DFT results

crystal  space group  case  method  remark  result
a-In–Ga–Zn–O with cation ratio In:Ga:Zn = 4:2:3  -  O atom (bonded to 2 In and 2 Zn; 3.24 Å from the defect) at an O vacancy holding one H (charge -1; as H on metal; the missing O was bonded to 2 In and 2 Zn; nearest metals In at 2.1 Å, Zn at 2.2 Å, Zn at 2.3 Å, In at 2.4 Å and In at 2.8 Å)  r2SCAN  not checked against measurements; a learned potential made the glass; it may ionize in a larger cell; metals trap two of the electrons, and in HSE06 such forms are almost never as stable as charge +1; without the cell's charged background, about 0.2 eV higher per unit of positive charge; with the core hole its sign may differ  O 1s XPS binding energy shift (initial-state approximation) referenced to the mean of all O sites in the defect-free film 0.02 eV; initial-state ΔBE(O 1s) vs. the same atom without the defect 0.08 eV
amorphous In-Zn-O with In:Zn = 1:3  -  O atom (bonded to 2 In and 2 Zn; 3.28 Å from the defect) at an O vacancy holding one H (charge +1; as H on metal; the missing O was bonded to 4 Zn; nearest metals Zn at 1.7 Å, Zn at 2.0 Å, Zn at 2.4 Å, Zn at 2.6 Å and Zn at 3.4 Å)  LAK on r2SCAN geometries  such values missed their lab check; a learned potential made the glass; includes a lasting rearrangement of the glass  ¹⁷O C_Q 2.81 MHz
a-In–Ga–Zn–O with cation ratio In:Ga:Zn = 10:1:1  -  In atom (bonded to 5 O; 3.15 Å from the defect) at interstitial H (charge +1; as a hydroxyl; nearest metals In at 2.5 Å, In at 2.6 Å, In at 2.8 Å, In at 2.9 Å and In at 2.9 Å)  HSE06 on r2SCAN geometries  such values missed their lab check, which had only other elements; a learned potential made the glass; the structure isn't a minimum in HSE06; includes a lasting rearrangement of the glass  ¹¹⁵In quadrupolar coupling constant C_Q 171 MHz
amorphous Ga-Zn-O with Ga:Zn = 2:1  -  O atom (neighbours Ga at 1.86 Å (which has 4 O), Ga at 1.89 Å (4 O), Ga at 2.20 Å (4 O); 1.62 Å from the defect) at an O vacancy (charge +1; the missing O was bonded to 3 Ga; nearest metals Ga at 1.6 Å, Ga at 1.9 Å, Ga at 2.1 Å, Zn at 3.2 Å and Ga at 3.2 Å)  HSE06 on r2SCAN geometries  a learned potential made the glass; this form is never the stable one in HSE06  N_s↑ − N_s↓ in the atom's PAW sphere 0.013 electrons; p component of the local spin magnetization in the PAW sphere 0.078 electrons
a single Co adatom on Mo(110) with Co in a quarter of its top layer  -  -  transition-state theory on RPBE with PBEsol's prefactor  not checked against measurements; the added element's arrangement is assumed; the prefactor is assumed, and may be tenfold off  rate per path of the adatom exchange mechanism with a surface-layer atom at 25 °C 0.0036 s⁻¹; rate per path of the adatom exchange mechanism with a surface-layer atom at 100 °C 3.7 s⁻¹; rate per path of the adatom exchange mechanism with a surface-layer atom at 250 °C 9900 s⁻¹; rate per path of the adatom exchange mechanism with a surface-layer atom at 400 °C 790000 s⁻¹
H-covered AlN(0001)-2×2 with N adatoms  -  neutral P atom on N's site, 1.00 nm² surface cell  RPBE//r2SCAN+rVV10  r2SCAN+rVV10 missed its lab check  segregation energy from the sixth atomic layer to an adatom's place (negative if favourable) -3.47 eV; segregation energy from the sixth atomic layer to the second atomic layer (negative if favourable) -3.68 eV; segregation energy from the sixth atomic layer to the fourth atomic layer (negative if favourable) -0.31 eV
gaseous GaCl2(OH)  -  name: dichloro(hydroxo)gallium  binary-encounter-Bethe (BEB) theory on Hartree-Fock orbitals with an ωB97M-V threshold  not checked against measurements  total electron-impact ionization cross section Q_ion(100 eV) 9.80 Å²; total electron-impact ionization cross section Q_ion(200 eV) 8.06 Å²; total electron-impact ionization cross section Q_ion(500 eV) 4.97 Å²; total electron-impact ionization cross section Q_ion(1000 eV) 3.11 Å²
orthorhombic germanium selenide  -  Cr interstitial (Cr_i)  DD-RSH-CAM  a lower state may be missing; a less sure level; may be too deep; less sure for a partly filled d or f shell; this method missed its lab check  (+1/0) thermodynamic transition level above the valence band edge 1.14 eV; (+1/0) thermodynamic transition level below the conduction band edge 0.16 eV
amorphous SiO2 with one OH group per six Si atoms (Si36O75H6 model)  -  reaction Si-O + NH3 → Si-NH2 + H-O of one molecule with one Si-O bond, breaking one 1.64 Å bond, chosen for its low saddle-point energy, between an attacked Si with 4 O ligands and a leaving O linking 2 Si at an angle of 120°  PBE0-D3(BJ) on r2SCAN+rVV10 geometries  the same calculation in r2SCAN+rVV10 missed its lab check on reaction energies; the glass is a bond-switching model  ΔE_rxn (vs. free molecule + empty glass, negative = favourable) -0.03 eV
heavily doped SiGe (F-43m) with 1.56% substitution of Si by Ga ([Ga] = 3.7×10²⁰ cm⁻³)  -  long-range-ordered alloy, regularly spaced neutral dopants, constrained to the pristine r2SCAN cell, no SO coupling  TASK on r2SCAN geometries  not checked against measurements  Fermi level penetration into the valence band (rigid bands of the pure host, same hole density) 0.213 eV; N(E_F) of the undoped host with rigid bands at the same hole concentration 2.7e+21 per eV per cm³
solid Ga2(C5H8N3)2(Me)4 (C5H8N3 has SMILES C1CN2CC[N-]C2=N1)  -  molecular crystal, P-1, Z = 2 per primitive cell, hypothetical packing taken from the Al analogue, ordered model of a disordered structure  rev-vdW-DF2  -  d_avg(Ga–N) 1.991 Å; d_avg(Ga–C) 1.990 Å; smallest intermolecular C–H separation 2.51 Å; smallest intermolecular N–H separation 2.58 Å; shortest intermolecular d(H···H) 2.16 Å; smallest intermolecular Ga–C separation 4.14 Å
O-vacancy defect in amorphous In2O3  -  180-atom supercell, sample 6, E_F at the CBM, referenced to ½O2  HSE06  a learned potential made the glass; not checked against measurements  min. E_f over sites (charge state 0) 2.42 eV
asymmetric Σ3 (22-1)//(001) tilt boundary about [1-10] in BCC Nb  -  -  PBEsol  not checked against measurements  work of separation of the interface 4.38 J/m2
aqueous cleavage of the Sn-O bond of Sn(OH)3-OIn(OH)2(H2O) (a cluster model of an oxide of In, Ga, Zn or Sn, such as IGZO or ITO) by water  -  model with 3 extra explicit waters, bond hydrolysis in pure water  PBE0-D3(BJ)/SMD//B3LYP-D4  this method missed its lab check; includes the metal's uptake of water; the metal may hold too few waters; forms with a further bridge, which can be much lower, were left out  ΔG of the reactant complex vs. separated reactants (25 °C) -82.4 kJ/mol; Gibbs free energy of activation for Sn–O bond cleavage at 25 °C relative to the separated reactants -37.2 kJ/mol; ΔG_PC relative to isolated reactants (T = 25 °C) -41.7 kJ/mol
wet-chemical oxidation of the Ge-Ge bond in a GeF3-GeH3 cluster representing germanium by aqueous HO2⁻  -  3 additional explicit water molecules, 1 M etchant, stepwise oxidation  ωB97M-V/C-PCM//B3LYP-D4  this method missed its lab check  ΔG(INT5, adduct) at 25 °C relative to separated reactants -9.8 kJ/mol; Gibbs energy of the sixth transition state relative to the separated reactants (Ge-O forms, Ge-Ge breaks and Ge-O breaks, 25 °C) -5.9 kJ/mol; Gibbs energy of the sixth intermediate relative to the separated reactants (with the bond broken and nothing in its place, 25 °C) -86.6 kJ/mol; ΔG_PC relative to isolated reactants (T = 25 °C) -453.5 kJ/mol
4H-silicon carbide  P63mc, #186  N–vacancy defect pair (N_C–V_Si), 4H polytype, charge -1, spin 1, on the hexagonal site of C and the quasi-cubic site of Si, about Cs symmetry, nucleus: Si with 4 C at 1.82 to 1.92 Å, 3.67 Å from the atom with the most spin  DD-PBE0 on HSE06 geometries  -  N↑ − N↓ in the atom's Voronoi cell 0.004 electrons
Pca2_1 ZrO2 (001) slab in vacuum (6 cation layers)  -  polar axis c, 1×2 cell, with 2 × (OH⁻ added on the positive face and H⁺ added on the negative face), doped with 2 N for O and 1 O vacancy per 53 Å² cell, dopants in the outermost cation layer at the polarization's positive face  LDA on r2SCAN+rVV10 geometries  not checked against measurements; includes a lasting rearrangement of the host  solution energy with NH3 consumed and H2O released 2.044 eV per N
bare TiN(100)  -  reaction Ru(dmbd)(CO)3 → Ru(CO)3* + dmbd* (Ru(dmbd)(CO)3 = tricarbonyl(2,3-dimethylbutadiene)ruthenium) at a full inhibitor layer of butanethiol (bound by BuSH → C4H9S* + ½ H2; 5.6 per nm²), less one molecule per cell,, 1.78 nm² cell, gas at 10 Pa  transition-state theory on rev-vdW-DF2//r2SCAN+rVV10  not checked against measurements; from a constrained structure, not a true saddle; its electronic state is in doubt; the inhibitors move aside, over an unknown barrier; the reference layer relaxed to a lower form; with estimated vibrations  lg(k/s⁻¹) for the reaction starting from the adsorbed state, 250 °C -37.1
additional N atom in a-MoN  -  one simulated sample, most stable site, local environment of Mo at 1.92, 1.93 and 2.26 Å, neglecting zero-point motion  PBEsol on rescaled r2SCAN geometries  not checked against measurements; a most stable site has a host atom moved to another place, and a lower one may have been missed; a learned potential made the glass  lowest site solution energy per atom referenced to gaseous N2 -0.94 eV
Ru(chd)(CO)3 adsorbed on Ru/Si-terminated CsCl-type RuSi(110)  -  chd: 1,3-cyclohexadiene  rev-vdW-DF2  this method missed its lab check  E_ads (negative if bound) -0.63 eV; E_f (vs. Ru(s), CH4(g), H2O(g), H2(g)) 11.38 eV
non-crystalline HfO2 with 6.7 surface OH groups per square nanometer  -  reaction O-[C4H12NSi]* + HfCpCl3 → O-Hf(C5H5)Cl2* + [C4H12NSi]Cl (HfCpCl3 = trichloro(cyclopentadienyl)hafnium) at a full inhibitor layer of bis(dimethylamino)dimethylsilane (bound by SiMe2(NMe2)2 + H* → SiC4H12N* + C2H7N; 1.7 per nm²), less one molecule per cell,, supercell area 1.19 nm², p_gas = 10 Pa  transition-state theory on r2SCAN+rVV10  not checked against measurements; one patch of a glass that a learned potential made; with estimated vibrations  log10(net TOF / s⁻¹) at 150 °C, without competing reactions -17.0; log10(net TOF / s⁻¹) at 250 °C, without competing reactions -14.3; log10(net TOF / s⁻¹) at 350 °C, without competing reactions -12.4
gas-phase ion-pair formation e⁻ + LaCl2(NEtMe) → LaCl(NEtMe)⁺ + Cl⁻ + e⁻  -  -  r2SCAN-D4//ωB97X-D3(BJ)  not checked against measurements  thermochemical threshold at 0 K 6.87 eV
non-crystalline InGaZnO4 with 6.9 surface OH groups per square nanometer  -  reaction O-H* + Hf(NMe2)4 → O-Hf(NMe2)3* + HNMe2 (Hf(NMe2)4 = tetrakis(dimethylamido)hafnium) at a full inhibitor layer of butanethiol (bound by BuSH + OH* → C4H9S* + H2O; 5.2 per nm²), less one molecule per cell,, 1.16 nm² surface unit cell  r2SCAN+rVV10  not checked against measurements; a surface atom is drawn up, over an unknown barrier; an unconfirmed saddle; one patch of a glass that a learned potential made; the slab has a lower form  ΔE_TS (vs. separated reactants) 0.73 eV; transition-state energy relative to the adsorbed state 1.40 eV; increase in TS energy caused by the inhibitor, relative to the uninhibited surface, each at its best site 2.71 eV
bare RuAl(110)  -  N atom (in C2H7NSi; bonded to 2 C and Si, and to Al of the surface) of reacted SiH3(NMe2) (split into C2H7NSi (on Al and Ru) and 2 × H (on Ru)), coverage 1.00 per nm²  r2SCAN ΔSCF on r2SCAN+rVV10 geometries  not checked against measurements; other products may be lower  core-level N 1s binding-energy shift (relative to N bonded to 2 C and Si in gaseous SiH3(NMe2), after adding the adsorbate-free surface's work function) -1.13 eV; initial-state part of the N 1s shift (relative to N bonded to 2 C and Si in gaseous SiH3(NMe2), after adding the adsorbate-free surface's work function) 1.59 eV; final-state (screening) part of the N 1s shift (relative to N bonded to 2 C and Si in gaseous SiH3(NMe2), after adding the adsorbate-free surface's work function) -2.72 eV